Lu2Ni21B6 (Fm-3m): calculated and measured properties

Lattice constant a. Calculations give 10.61 Å with PBE. In the lab it is 10.632 Å (298 K).